Calculated properties

Crystal  Symmetry  Case  Method  Remark  Result
RbGaBr6  P1  S substituting for Br (site 3 of 6), 1 in 18  r²SCAN  doubtful: it includes the strain energy of another functional's geometry  energy of substitution 2.43 eV
TaAsTe  Immm, #71  (0 0 1)-oriented surface, 6.4 Å slab  r²SCAN  doubtful  electronic density of states near the Fermi level (within about 0.2 eV) 0.555 states/eV per atom
perovskite YGaO3  Pnma  Sn substituting for Ga, 1 in 8  HSE  doubtful: it includes the strain energy of another functional's geometry  energy of substitution 3.91 eV
GaV2Si3  Fdd2, #43  -  GGA-PBEsol  -  electronic density of states near the Fermi level (within about 0.4 eV) 0.454 states/eV per atom